Computed values

RbGeBi in P63mc, applied [1-100]–[0001] shear of +5.4%; DFT (r2SCAN); average nearest-neighbour interatomic distance: 3.049 Å; d_min(Rb–first shell): 3.482 Å; maximum distance from Rb to its first-shell neighbors: 4.315 Å
InAl2As3 in Imm2, -1% uniaxial strain along [001]; DFT (LDA); V/N: 23.8 Å³/atom
FrNa2LiCu2P2 in C2/m; hybrid DFT (HSE06); calculated band gap Eg: 1.36 eV
Fe2Sb3 in R-3c, +0.75% biaxial strain in the (0001) plane; rVV10; total magnetic moment per atom: 0.26 μB per atom
MoSn3Te8 in P3m1; HSE12 (remark: doubtful); total magnetic moment per atom: 0.18 μB per atom
TaNbO5 in Pm, +2.4% biaxial strain in the (001) plane; DFT (LDA) (remark: doubtful); harmonic average of the effective mass of holes over crystal directions: 2.158 m0
Rb3PoF in Pm-3m; mBEEF; V/N: 36.2 Å³/atom
In2AlPAs2 in P3m1, at 6 GPa; MS1; electron effective mass m*: 0.09 m0
ordered PbS0.5Te0.5 in R3m, biaxially strained by -0.5% in the (0001) plane; SevenNet-l3i5 (machine-learned potential); V/N: 30.9 Å³/atom
La2Cu2AlInGa4 in Pmm2, biaxially strained by +1.5% in the (100) plane; WC+SOC; calculated band gap Eg: 0.00 eV
Sc4SbTeSeS in P2/m; PET-OMAD-S (machine-learned potential); V/N: 21.2 Å³/atom
Pd2Si3 in P63/mmc, on the lattice of Pd2Ge3; hybrid DFT (HSE06); DOS within ~0.2 eV of EF: 0.253 states/eV per atom
Mg5TaO6 in C2/m; DFT (r2SCAN); VRH Poisson's ratio: 0.263; aggregate compressional wave velocity VP: 7.066 km/s; aggregate shear-wave velocity VS: 4.008 km/s; Debye characteristic temperature from elastic data: 618.9 K
Ni3Cu2Zn3 in Immm, +3% equibiaxial strain in (001), other strain components zero; DFT (PBEsol); DOS within ~0.2 eV of EF: 0.416 states/eV per atom; E_strain: 23.60 meV per atom; mean biaxial stress (tension positive): 10.19 GPa
MnCr2GeSe6 in R3; BLYP; DOS within ~0.2 eV of EF: 0.329 states/eV per atom; spin polarization P close to the Fermi level: 76.14 %; largest single-site spin moment (m_max): 3.493 μB
NiIr2Cu3 in Pmmm; HSEsol; lowest zone-centre optic mode frequency (negative when imaginary): 78.52 cm⁻¹
Cu6TiWSe8 in F-43m; DFT (PBEsol); harmonic average of the effective mass of holes over crystal directions: 0.679 m0
HfTiFe3As2 in R3m; hybrid DFT (HSE06); calculated band gap Eg: 1.53 eV
RbLaAs in Imm2, in the KLaAs lattice; DFT (r2SCAN); average nearest-neighbour interatomic distance: 3.106 Å; d_avg (Rb site to first-shell neighbours): 3.608 Å
MgZrGa6 in C2/m, C2/m ordering; r2SCAN+D3(BJ)-ATM; DOS within ~0.4 eV of EF: 0.357 states/eV per atom
NiPt in Pmma; DFT (PBEsol); V/N: 12.8 Å³/atom
Sc3Au2Zn2Sn2 in Cm; r2SCAN+SOC; DOS within ~0.2 eV of EF: 0.501 states/eV per atom
PdAg2Sn4 in C2/m; PET-OMat-S (machine-learned potential) (remark: without LO-TO splitting); highest phonon wavenumber at q = 0 (without LO–TO splitting): 173 cm⁻¹
Y2NiZn in P21/m, uniaxial strain ε = -0.8% along [001]; MACE-MPA-0 (machine-learned potential); V/N: 21.7 Å³/atom